{"compound": "Sr2ZnTeS5", "space_group": "Cmc21, no. 36", "method": "HSE", "calculated least direct gap [eV]": 1.47, "calculated band gap with spin-orbit coupling [eV]": 0.98, "calculated least direct gap with spin-orbit coupling [eV]": 1.41}
{"compound": "CoC4N2H4Cl2", "space_group": "Cmmm, no. 65", "method": "r2SCAN+rVV10", "field gradient Vzz (N) [×10²¹ V/m²]": -7.46, "field gradient's asymmetry (N)": 0.44, "quadrupole coupling size (N) [MHz]": 3.69, "highest NQR line (N) [MHz]": 3.18, "field gradient Vzz (H) [×10²¹ V/m²]": 2.89, "field gradient's asymmetry (H)": 0.07}
{"compound": "C16H14O2S", "space_group": "P-1, no. 2", "method": "r2SCAN+rVV10", "energy above hull [meV/atom]": 200, "cohesive energy [eV/atom]": 5.09, "density [g/cm³]": 1.41}
{"compound": "Fe4AgAl5 intermetallic", "space_group": "P4/mmm, no. 123", "method": "r²SCAN", "largest spin moment within a sphere [μB]": 2.12}
{"compound": "neodymium cobalt boride Nd2Co7B3", "space_group": "P6/mmm, no. 191", "method": "r²SCAN", "electrons per atom (filled shells, Nd 5d)": 2.5, "band centre from the Fermi level (filled shells, Nd 5d) [eV]": -2.90, "electrons per atom (filled shells, Co 3d)": 7.8, "band centre from the Fermi level (filled shells, Co 3d) [eV]": -2.31, "electrons per atom (filled shells, B 2p)": 2.6, "band centre from the Fermi level (filled shells, B 2p) [eV]": -3.86}
{"compound": "BiMo2O7(O3)", "space_group": "P21/m, no. 11", "method": "r2SCAN+rVV10 shifted to the HSE06 gap", "refractive index at 589 nm (at 50° from c)": 2.08, "refractive index at 589 nm (at 24° from a)": 2.17, "refractive index at 589 nm (along b)": 2.28}
{"compound": "Sr3CrN3", "space_group": "P63/m", "method": "r²SCAN", "elastic constant (C11) [GPa]": 83.8, "elastic constant (C12) [GPa]": 17.8, "elastic constant (C13) [GPa]": 42.9, "elastic constant (C33) [GPa]": 130, "elastic constant (C44) [GPa]": 35.6}
{"compound": "rubidium lead mercury fluoride Rb3PbHg2F9", "space_group": "P-3m1, no. 164", "method": "r²SCAN", "volume [Å³ per atom]": 19.8}
{"compound": "Zn2InGa6", "space_group": "P4/mmm", "method": "r²SCAN", "unscreened plasma energy of free electrons [eV]": 9.59, "least unscreened plasma energy over polarisations [eV]": 8.48, "lowest plasmon [eV]": 13.05, "plasmonic quality −ε1/ε2 at 633 nm": 2.2, "sunlight absorbed by an opaque piece [%]": 10, "daylight through a 10 nm film [%]": 9}
{"compound": "BaZn3Ga4", "space_group": "P4/mmm", "method": "r²SCAN", "interband ε2 (0.5 eV)": 87, "interband ε2 (0.75 eV)": 49, "interband ε2 (1 eV)": 42, "interband ε2 (1.25 eV)": 33, "interband ε2 (1.5 eV)": 23, "interband ε2 (2 eV)": 17}
{"compound": "CaCoGeO4", "space_group": "Pnma", "method": "HSE", "calculated least direct gap [eV]": 4.02}
{"compound": "ScZrCo4", "space_group": "F-43m", "method": "r²SCAN", "interband ε2 (3 eV)": 18, "interband ε2 (5 eV)": 9.0}
{"compound": "barium copper zinc arsenide BaCu2Zn2As3", "space_group": "Cmcm, no. 63", "method": "r²SCAN", "colour CIELAB (L*)": 70, "colour CIELAB (a*)": -3, "colour CIELAB (b*)": -4, "colour CIELAB (C*)": 5}
{"compound": "Y5Rh4Cu", "space_group": "P4/mmm", "method": "r²SCAN", "mean Bader basin volume (Y) [Å³]": 14.9, "mean Bader basin volume (Rh) [Å³]": 25.7, "mean Bader basin volume (Cu) [Å³]": 23.7}
{"compound": "magnesium iridium silicide Mg3Ir3Si8", "space_group": "F-43m, no. 216", "method": "r²SCAN", "electrons per atom (filled shells, Ir 5d)": 8.2, "band centre from the Fermi level (filled shells, Ir 5d) [eV]": -3.57, "electrons per atom (filled shells, Si 3p)": 2.9, "band centre from the Fermi level (filled shells, Si 3p) [eV]": -4.03}
{"compound": "Li2Ba2AsP", "space_group": "P-6m2", "method": "r2SCAN+rVV10 shifted to the HSE06 gap", "refractive index at long wavelengths": 2.76, "electronic permittivity": 7.61, "refractive index at 589 nm": 3.46, "birefringence at long wavelengths": 0.212, "birefringence at 589 nm": 0.037, "onset of direct absorption at 1 per μm [eV]": 1.65}